Simulation summary

Be in place of Ga at the interface of Al(001) on GaAs(001), ending in As, 1.56×10¹⁴ per cm²
functional: DFT-r2SCAN
remark: the Fermi level reaches a band edge; an idealized interface; this method failed its lab check on Si and Ge
change in n-type Schottky barrier height (doped − undoped): 0.45 eV

VPt3 in contact with zinc oxide (0001)
functional: r2SCAN with HSE06 band edges
remark: this method failed its lab check
n-SBH: -1.17 eV
p-SBH: 3.67 eV

vanadium in contact with zinc telluride (110)
functional: r2SCAN with HSE06 band edges
remark: this method failed a lab check: a barrier's change between two contacts on one III–V crystal; this method failed a lab check: a barrier's change between two nitrides or other such compounds on Si or Ge
n-SBH: 0.79 eV
p-SBH: 1.16 eV

cubic Laves phase NdMg2 (100) on a tetragonal iron trigallide (001) substrate
functional: r2SCAN+rVV10
minimum interfacial distance: 2.66 Å
dipole potential step across the interface: -1.11 eV

Si1−xGex (x = 0.25)/Si1−xGex (x = 0.375), (001) orientation, at the in-plane lattice constant of Si
functional: HSE06 + SOC
conduction band step from the first layer to the second layer: 0.048 eV
valence band step from the second layer to the first layer: -0.127 eV
calculated bandgap of the first layer: 0.935 eV
calculated bandgap of the second layer: 0.856 eV

scandium monosilicide in contact with silicon (110), with segregated In
functional: DFT-r2SCAN
specific interfacial energy: 1.06 J m⁻²

silver (001) on a litharge-type lead(II) oxide (001) substrate
functional: r2SCAN+rVV10
equilibrium interfacial distance d_0: 2.76 Å

orthorhombic titanium digermanide (010) on a trigonal Ag2BaS2 (0001) substrate
functional: r2SCAN+rVV10
remark: this method failed a lab check: work of separation
ideal work of separation: 1.01 J m⁻²